First-principles data

| Compound | Space group | System | Functional | Thermoelectric power (TEP) at 300 K with doping of 1e+18 per cubic centimetre [μV K⁻¹] | Thermoelectric power (TEP) at 300 K with doping of 1e+19 per cubic centimetre [μV K⁻¹] | Thermoelectric power (TEP) at 300 K with doping of 1e+20 per cubic centimetre [μV K⁻¹] | Thermoelectric power (TEP) at 300 K with doping of 1e+21 per cubic centimetre [μV K⁻¹] |
|---|---|---|---|---|---|---|---|
| BaCaO6Zr2 | Imm2 | holes | r²SCAN + spin-orbit coupling | 722 | 524 | 329 | 150 |